amorphous SiO2 dried to 1.4 free OH per nm², with strained Si atoms exposed, reaction GeH4 → GeH3* + H* (opening one of the surface's Si-O bonds), supercell area 1.45 nm², p_gas = 10 Pa
functional: transition-state theory on r²SCAN+rVV10
remark: this method missed its lab check on sticking probabilities; one patch of a glass that a learned potential made; the product can fall back, so it assumes a further step that takes 1 s; the slab has a lower form
log10 of the site-normalised net rate (s⁻¹) at 150 °C, parallel reactions not considered: -3.2
log10 of the site-normalised net rate (s⁻¹) at 250 °C, parallel reactions not considered: -3.1
log10 of the site-normalised net rate (s⁻¹) at 350 °C, parallel reactions not considered: -4.5
log10 of the site-normalised net rate (s⁻¹) at 450 °C, parallel reactions not considered: -5.5